DFT results

Q: What does r2SCAN+rVV10 give for RbPrO2 in R-3m, no. 166?
A: The bulk modulus is 78 GPa.

Q: What does DFT (r2SCAN) give for FeCoNi2 in Pmmn, no. 59?
A: The bulk modulus is 212 GPa.